DFT results

We ran GGA-PBE on CdZnSn2O6 (cadmium zinc tin oxide) in R3 (under biaxial strain of -1.5% in the (10-10) plane) and found that its CBM effective mass is 0.17 m_e.

We ran GGA-PBEsol on BiSb3Se2Te4 in Cm (biaxially strained by +1.6% in the (001) plane, cell otherwise fixed) (remark: doubtful: the gap is so narrow that the bands may be inverted) and found that its CBM effective mass is 0.20 m_e.

When BaMgTe2O7 in Ama2 (uniaxial [100] strain of +3%) is calculated with r²SCAN, the CBM effective mass is 1.04 m_e.

We ran GGA-PBEsol on YAlN2 (yttrium aluminum nitride) in R-3m and found that its CBM effective mass is 0.31 m_e.